DFT results

NaCsSb(100) [#139], 5.5 Å slab; r2SCAN+rVV10; density of states within about 0.2 eV of the Fermi level: 0.483 states/eV per atom
Al5Cu4Co [#12]; hybrid DFT (HSE06); density of states within about 0.2 eV of the Fermi level: 0.250 states/eV per atom
RhVSb(110) [#216], 10.6 Å slab; DFT-PBEsol; density of states within about 0.2 eV of the Fermi level: 0.717 states/eV per atom; spin polarisation near the Fermi level: 79.58 %; largest spin moment on one atom: 1.870 μB
SnZnCa(10-10) [#186], 16.0 Å slab; v2-sregTM; density of states within about 0.2 eV of the Fermi level: 0.371 states/eV per atom
Zn2PdBa(11-20) [#160], 8.8 Å slab; DFT (r2SCAN); density of states within about 0.2 eV of the Fermi level: 0.588 states/eV per atom
Mo2VTi2 [#166]; HSEsol; density of states within about 0.2 eV of the Fermi level: 0.911 states/eV per atom
Sc5Cu4Al [P4/mmm], (101) surface, 12.6 Å film; BEEF-vdW (remark: doubtful); density of states within about 0.2 eV of the Fermi level: 0.904 states/eV per atom
Ba5Mg [C2/m], (100) surface, 13.6 Å film; hybrid DFT (HSE06); density of states within about 0.2 eV of the Fermi level: 1.425 states/eV per atom
Pt3Ag2 [R-3m], (10-11) surface, 4.8 Å film; vdW-DF-C09; density of states within about 0.2 eV of the Fermi level: 1.157 states/eV per atom
Ti4Co [I4/m]; DFT-PBEsol; density of states within about 0.2 eV of the Fermi level: 1.298 states/eV per atom; shear modulus (Hill average): 51.83 GPa; Young's modulus (Hill average): 138.2 GPa; elastic constant C11: 203.5 GPa; elastic constant C12: 109.9 GPa; elastic constant C13: 99.55 GPa
AlPt2Y [#166]; DFT-PBEsol; density of states within about 0.2 eV of the Fermi level: 0.472 states/eV per atom; mean Fermi velocity: 6.339 10⁵ m/s; shear modulus (Hill average): 43.65 GPa; Young's modulus (Hill average): 116.5 GPa; elastic constant C11: 216.9 GPa; elastic constant C12: 111.9 GPa
NiRu2GeSi2(110) [#123], 6.3 Å slab; DFT-PBEsol; density of states within about 0.2 eV of the Fermi level: 0.497 states/eV per atom
Al5Rh6Ti(010) [#65], 6.3 Å slab; mBEEF (remark: doubtful); density of states within about 0.2 eV of the Fermi level: 0.667 states/eV per atom
L21 AlCo2Zr(110), 6.4 Å slab; DFT-PBEsol (remark: doubtful); density of states within about 0.2 eV of the Fermi level: 0.713 states/eV per atom
Pt2Hf [#139]; hybrid DFT (HSE06); density of states within about 0.2 eV of the Fermi level: 0.430 states/eV per atom; mean Fermi velocity: 5.191 10⁵ m/s
Ir2Ni [Immm], (010) surface, 12.9 Å film; optB88-vdW; density of states within about 0.2 eV of the Fermi level: 1.302 states/eV per atom
Al2Co3W(110) [#123], 7.7 Å slab; DFT-PBEsol; density of states within about 0.2 eV of the Fermi level: 0.847 states/eV per atom
AlInZr2(110) [#47], 7.5 Å slab; hybrid DFT (HSE06); density of states within about 0.2 eV of the Fermi level: 0.617 states/eV per atom
Au2Ni(001) [#12], 6.7 Å slab; DFT (r2SCAN); density of states within about 0.2 eV of the Fermi level: 0.585 states/eV per atom; spin polarisation near the Fermi level: -44.22 %; largest spin moment on one atom: 0.653 μB
Sc2FeAg [P4/mmm], (110) surface, 6.6 Å film; DFT (r2SCAN) (remark: doubtful); density of states within about 0.2 eV of the Fermi level: 0.968 states/eV per atom
Zn2ZrSc(110) [#123], 9.2 Å slab; hybrid DFT (HSE06); density of states within about 0.2 eV of the Fermi level: 0.563 states/eV per atom
ScPt2Si [Cmcm], (110) surface, 3.4 Å film; DFT (r2SCAN) (remark: doubtful); density of states within about 0.2 eV of the Fermi level: 0.388 states/eV per atom
HfY2P3(110) [#139], 13.6 Å slab; rev-vdW-DF2; density of states within about 0.2 eV of the Fermi level: 0.276 states/eV per atom
GaCo3, (100) thin film, around 7 Å in thickness; WC; density of states within about 0.2 eV of the Fermi level: 1.460 states/eV per atom; spin polarisation near the Fermi level: -68.39 %; largest spin moment on one atom: 1.780 μB